First-principles data

When HCl adsorbed on bare WC(0001), ending in W (coverage 1.14 per nm², intact) is calculated with rev-vdW-DF2 (remark: at best metastable, as a reacted form is lower in r2SCAN+rVV10), the length of the shortest adsorbate-to-surface Cl-W bond is 2.68 Å.
When atomic Cl adsorbed on bare tetragonal W2N(001), of the β-Mo2N type (at an adsorbate coverage of 0.68 per square nanometre) is calculated with r2SCAN+rVV10 (remark: the surface is metastable, as it has a lower form), the length of the shortest adsorbate-to-surface Cl-W bond is 2.54 Å.
When Me2AlCl on bare W(110) (0.88 intact molecules per nm²) is calculated with vdW-DF2 (remark: at best metastable, as a reacted form is lower in r2SCAN+rVV10), the length of the shortest adsorbate-to-surface Cl-W bond is 2.62 Å.